DFT results

We ran r²SCAN on the complex formed by a scandium-for-magnesium substitution and the hydrogen interstitial (Sc_Mg–Hᵢ) in rock-salt MgO (charge 0, C3v symmetry, atom: the defect's H, with 1 Sc, 3 Mg and 4 O as neighbours) and found that its highest single-atom vibrational wavenumber with all other atoms frozen is 1936 cm^-1, its Einstein wavenumber along the intermediate principal axis (all other atoms fixed) is 1574 cm^-1 and its ν̃_E (softest axis, all other atoms fixed) is 1573 cm^-1. When the complex formed by a nitrogen-for-arsenic substitution and an oxygen-for-arsenic substitution (N_As–O_As) in cubic GaAs (charge +1, Cs symmetry, atom: the defect's O, with 3 Ga as neighbours) is calculated with r²SCAN, the highest single-atom vibrational wavenumber with all other atoms frozen is 395 cm^-1, the Einstein wavenumber along the intermediate principal axis (all other atoms fixed) is 387 cm^-1 and the ν̃_E (softest axis, all other atoms fixed) is 252 cm^-1.